Simulation summary

NdNiSi<sub>3</sub> [I4mm, #107]; PBEsol+U; electronic density of states near the Fermi level (within about 0.2 eV): 0.260 states/eV per atom; degree of spin polarisation around E<sub>F</sub>: 4.96 %; maximum site-projected spin moment: 2.875 Bohr magnetons
ordered Sn<sub>0.125</sub>Si<sub>0.875</sub> [R3m, #160], biaxially strained by -3% in the (0001) plane, cell otherwise fixed; GGA-PBEsol; strain energy E<sub>s</sub>: 26.62 meV atom⁻¹; average in-plane stress (σ<sub>xx</sub> + σ<sub>yy</sub>)/2 (tensile > 0): -6.947 GPa
Y<sub>2</sub>CuGa [Fm-3m, #225]; DFT-LDA; lowest optical-branch frequency at the BZ center (negative for an imaginary mode): 72.96 1/cm
La<sub>2</sub>Fe<sub>2</sub>AlSiC [Cm, #8]; HSE; E<sub>form</sub>: -0.11 eV atom⁻¹